r2SCAN+rVV10 with HSE06 band edges predicts that the LiI (100) [Fm-3m]/ZrO2 (111) [Fm-3m] interface has a valence offset (film less substrate) of 2.43 eV and a conduction offset (film less substrate) of 2.40 eV.
r2SCAN+rVV10 with HSE06 band edges predicts that the Li2PdO2 (001) [Immm]/LaN (100) [Fm-3m] interface has a valence offset (film less substrate) of -1.88 eV and a conduction offset (film less substrate) of 0.73 eV.
r2SCAN+rVV10 with HSE06 band edges gives Pmc21 AlInN2(100) [wurtzite (11-20)] on Fm-3m PbS(110) a valence offset (film less substrate) of -1.46 eV.
r2SCAN+rVV10 with HSE06 band edges predicts that P41212 SiO2(001) on P42/nmc ZrO2(001) has a valence offset (film less substrate) of -0.54 eV and a conduction offset (film less substrate) of 1.33 eV.